We ran PBEsol on r2SCAN geometries on Hf migration by the interstitial mechanism in Ta5N6 in P63/mcm (remark: not checked against measurements) and found that its energy of the true interstitial above the lowest form, where it takes a host atom's site is 0.16 eV.

We ran HSE06 hybrid DFT on the Ti_Hf-Si_Hf complex in ferroelectric orthorhombic HfO2 (charge -3, spin 3/2, about C1 symmetry, nucleus: O with 3 Hf at 2.08 to 2.14 Å, 5.76 Å from the atom with the most spin) (remark: a state with opposed spins is lower; the ground state is unsure; the electron may be partly the host's own) and found that its isotropic ¹⁷O hyperfine coupling a is -14.8 MHz, its axial ¹⁷O hyperfine coupling b (A∥ = a + 2b) is -1.43 MHz, its quadrupole coupling eQVzz/h of ¹⁷O is -1.41 MHz, its field-gradient asymmetry η is 0.82, its net spin on the atom (in its Voronoi cell) is 0.049 electrons and its net s spin on the atom (in its PAW sphere) is 0.005 electrons.

When the oxidation of the Ge–Si bond in Ge(SiH3)2(OH)-SiH3 (a cluster model of SiGe) by aqueous H2O2 in the presence of HCl (3 additional explicit waters, 1 M preassociated etchant, alternative (not the lowest) path, multistep oxidation) is calculated with ωB97M-V/SMD//B3LYP-D4 (remark: this method missed its lab check; ωB97M-V's barriers for Ge and SiGe are far above those from measured etch rates), the Gibbs energy barrier at 25 °C (largest rise from the reactants or any minimum reached first) is 88.1 kJ/mol.

When a Ga atom (neighbours O at 1.84, 1.84, 1.90 and 2.00 Å; nearest metal Zn at 2.80 Å; 2.71 Å from the defect) at an O vacancy (charge +1; the missing O was bonded to 2 Ga and 1 Zn; nearest metals Ga at 1.9 Å, Zn at 2.2 Å, Ga at 2.7 Å, Ga at 3.1 Å and Ga at 3.3 Å) in a-Ga-Zn-O (cation ratio Ga:Zn = 2:1) is calculated with r2SCAN meta-GGA (remark: not checked against measurements; a learned potential made the glass; this method's Ga and In couplings were 30 to 70% too small in two measured radicals; the isotropic part lacks core polarization; this form is never the stable one in HSE06), the isotropic ⁶⁹Ga hyperfine coupling is 46.1 MHz, the principal ⁶⁹Ga hyperfine value (smallest in size) is 45.8 MHz, the principal ⁶⁹Ga hyperfine value (middle in size) is 46.2 MHz and the principal ⁶⁹Ga hyperfine value (largest in size) is 46.5 MHz.